First-principles data

Compound  Symmetry  System  Theory  Result
La4RuZn2  C2/m  -  r²SCAN  ΔHf -0.3 eV atom⁻¹
Ti3GaCN  P-3m1  point defect V_Ti^{0} (next to 6 N), 48-atom host supercell  r²SCAN  average outward displacement of the defect's nearest neighbors 0.082 angstrom; largest displacement of a host atom 0.089 angstrom
YbZn2As2(11-20) surface  P-3m1  slab thickness = 8.3 Å  PET-OMat-S (machine-learned potential)  E_surf 0.6 J/m²
KRb3Cd2Cl4Br4  Amm2  -  HSE  density ρ 3.451 g/cm3; nearest-neighbor distance averaged over all atoms 2.895 angstrom; unit-cell parameter a 7.475 angstrom; b lattice parameter 7.474 angstrom; cell parameter along the c axis 16.91 angstrom; average distance between Rb and its 9 nearest neighbours 3.614 angstrom